Q: What does DFT-r2SCAN give for BaAlSi in P-6m2?
A: The volume is 27.9 Å³/atom.